Simulation summary

[HSE06] TbBiO2Cl2 (P4/nmm) (remark: 4f levels left out): computed smallest direct gap = 4.64 eV, computed energy gap including spin-orbit interaction = 3.51 eV
[r²SCAN+U] Nb2Ti2SrO6 (P4/mmm): heat of formation = -2.86 eV atom⁻¹